* KCuO2 (potassium cuprate(III)) (space group Cmcm, #63), (1 0 0) slab, 8.9 Å film: r2SCAN+D3(BJ)-ATM calculated electronic band gap 0.73 eV
* Y2P2TeSe (space group P-1): BLYP calculated electronic band gap 0.00 eV
* cubic Laves phase Co2Nb: HISS calculated electronic band gap 0.00 eV; vs observed: band gap = 0 eV (MgCu2 type, a metal, no gap)
* GaZnMg(11-20) surface (space group P-6m2, #187), 8.7 Å film: HSEsol calculated electronic band gap 0.00 eV
* Cs2PbBrI3 (space group Immm): r2SCAN calculated electronic band gap 2.25 eV
* Na2KP, slab model of the (110) surface, about 8 Å thick (on the ordered crystal's own axes), with In for the outermost Na: r2SCAN calculated electronic band gap 0.00 eV
* La3ZnIn2 (space group P4/mmm), (110) surface, 10.6 Å film: PBEsol calculated electronic band gap 0.00 eV
* MgNi2Al (space group P4/mmm), (110) surface, 4.1 Å film: HSEsol calculated electronic band gap 0.00 eV
* IrBaP(0 0 1) surface (space group Cmce, #64), 3.8 Å film: HSE06 calculated electronic band gap 1.06 eV
* MoWS3Se (space group P2/m, #10): HSE12s calculated electronic band gap 1.36 eV
* Rh4Cr3 (space group C2/m, #12): HSE06 calculated electronic band gap 0.00 eV
* Sn2Cu, slab model of the (001) surface, about 12 Å thick, with In for the outermost Sn: LDA calculated electronic band gap 0.00 eV
* ZnIrLa, slab model of the (11-20) surface, about 11 Å thick, with Pt for the outermost Ir: HSE06 calculated electronic band gap 0.00 eV
* CuGeAsS (space group R3m, #160): HSE06 (remark: doubtful) calculated electronic band gap 0.38 eV
* ZnCdMgSe3(0 1 0) surface (space group Imm2, #44), 6.2 Å film: PBEsol calculated electronic band gap 1.83 eV
* Ni2Cr(0 0 1) surface (space group I4/mmm, #139), 16.0 Å film: HISS calculated electronic band gap 0.00 eV
* HgPtCl6 (space group C2/m), sheet, 3 layers: rVV10 calculated electronic band gap 1.09 eV
* Pt5Fe(1 1 0) surface (space group P4/mmm, #123), 7.7 Å film: r2SCAN calculated electronic band gap 0.00 eV
* RhIrTa (space group P6_3/mmc, #194): PBEsol calculated electronic band gap 0.00 eV
* Ga3InPAs3(0 1 0) surface (space group P1, #1), 6.0 Å film: HSEsol calculated electronic band gap 0.90 eV
* SrPb2Te2Se (space group Immm): PBEsol calculated electronic band gap 1.03 eV
* Fe2Ge (space group I4/mmm, #139): HSE06 calculated electronic band gap 0.00 eV
* CuPt3Sc3Ge2(10-10) surface (space group P-62m, #189), 22.7 Å film: r2SCAN calculated electronic band gap 0.00 eV
* CrB-type zirconium monosilicide(1 0 0) surface, 5.6 Å film: r2SCAN+D3(BJ)-ATM calculated electronic band gap 0.00 eV; vs observed: bulk ZrSi (B27, Pnma): band gap = 0 eV (metallic, no gap)